DFT-r2SCAN predicts that interstitial P at the Σ7 (321)[-111] symmetric tilt grain boundary in bcc W (uniaxial tensile strain along the GB normal at 0 K with fixed transverse dimensions, one phosphorus atom per 0.38 nm² of GB, bicrystal of 60 sites, 5.5 Å wide at its narrowest, 13 Å between GBs, strain measured from the undoped bicrystal's length) has a distance between the W-W neighbours that the load stretches most (at 0% strain) of 2.92 Å and a largest interstitial hole radius at 0% strain, measured to the nearest atom centre of 2.2 Å.